Simulation summary

| Formula | Space group | System | Theory | Remark | Result |
|---|---|---|---|---|---|
| cassiterite (O2Sn) | - | Co(Sn) center, charge state -1, spin S = 2, roughly D2h local symmetry | HSE06 | - | total spin population on the Co atoms 3.25 electrons; total spin population on the O atoms 0.74 electrons; total spin population on the Sn atoms 0.01 electrons |
| rutile O2Ti | P42/mnm | Co(Ti) center, net charge +1, spin quantum number 1, approx. C1 local symmetry | r2SCAN on HSE06 geometries | this charge is never the stable one | total spin population on the Co atoms 0.64 electrons; total spin population on the O atoms 1.45 electrons; total spin population on the Ti atoms -0.08 electrons |
| diamond cubic Si | Fd-3m | Zn on Si's site next to interstitial Co, charge -1, spin 1, about C3v symmetry | r2SCAN on HSE06 geometries | - | total spin population on the Co atoms 1.59 electrons; total spin population on the Si atoms 0.33 electrons; total spin population on the Zn atoms 0.08 electrons |